First-principles data

[r2SCAN meta-GGA] La2ZnO4 (Pnma), at 600 K: lattice thermal conductivity κ_L of an individual 100 nm crystallite along the a axis = 1.6 W/(m K), intragrain lattice thermal conductivity along b for a grain size of 100 nm = 1.9 W/(m K), c-axis κ_ph within one 100 nm crystallite = 1.2 W/(m K)